unsupported (011) nanosheet comprising 8 cationic layers of orthorhombic Pca21-HfO₂, spontaneous polarization along c, positive termination gains 1 F⁻ and negative termination gains 1 H⁺, both per 37 Å² | r2SCAN on r2SCAN+rVV10 geometries (remark: not checked against measurements; sensitive to the arrangement of H) | electron potential energy in vacuum outside the positive polar surface minus that outside the negative one: 2.56 eV
unsupported (111) nanosheet comprising 5 cationic layers of orthorhombic Pca21-Hf₀.₅Zr₀.₅O₂, spontaneous polarization along c, Hf/Zr/Hf/Zr plane sequence, top and bottom surfaces each with 3 NH₃ added per 45 Å² | r2SCAN on r2SCAN+rVV10 geometries (remark: not checked against measurements; sensitive to the arrangement of H) | electron potential energy in vacuum outside the positive polar surface minus that outside the negative one: -1.34 eV